With DD-r²SCANH with spin-orbit coupling, we obtain for AgZnGaTe3 in I-42d a theoretical bandgap energy of 1.19 eV. Calculations on ZnIn2SnP4 in I-42m with an optimally tuned hybrid with spin-orbit coupling yield a theoretical bandgap energy of 1.42 eV.